Calculated properties

Formula  Case  Method  Remark  Fermi level, counted upwards from the conduction band minimum, at which the ion takes two electrons and parts into a neutral O vacancy and a distant ion (charge +1) [eV]
fluorine substituting for oxygen in amorphous InGaZnO4 with a low density of 5.53 g/cm³  at an O site originally bonded to Ga at 1.86 Å, Zn at 1.96 Å, In at 2.11 Å  HSE06  a learned potential made the glass; not checked against measurements; one site in one model  0.38